Computed values

YFeCuNi$_3$ (space group No. 187) / MACE-MPA-0 (machine-learned potential) / shear modulus (VRH average) 64.80 GPa / modulus of elasticity (Hill average) 169.0 GPa / single-crystal elastic constant C11 223.0 GPa / single-crystal elastic constant C12 100.2 GPa / single-crystal elastic constant C13 94.80 GPa / single-crystal elastic constant C33 272.2 GPa
SrLaPd$_4$Ge$_4$ (space group No. 59), (2,2) superlattice / PET-OMat-S (machine-learned potential) / shear modulus (VRH average) 30.09 GPa / modulus of elasticity (Hill average) 80.74 GPa / ν$_H$ 0.342 / v$_L$ (polycrystal) 4.009 km s⁻¹ / transverse wave speed c$_T$ in a polycrystalline solid 1.966 km s⁻¹ / θ$_D$^el 241.7 K
Cr$_2$RhCo (space group No. 225) / PET-OMat-S (machine-learned potential) / shear modulus (VRH average) 87.35 GPa / modulus of elasticity (Hill average) 232.2 GPa / single-crystal elastic constant C11 296.0 GPa / single-crystal elastic constant C12 192.3 GPa / single-crystal elastic constant C44 123.9 GPa / maximum zone-centre vibrational frequency of the computational cell 238.1 cm-1